DFT results

At the DFT (PBEsol) level, a neutral missing Na atom in tetragonal Mg₂NaRbP₂ (P4mm) (24-atom supercell) (remark: doubtful: the moment doesn't fit the electron count, so bands are partly filled on this k-mesh) shows a total magnetization of the cell of 0.604 Bohr magnetons and a highest spin moment of any atom of 0.061 Bohr magnetons.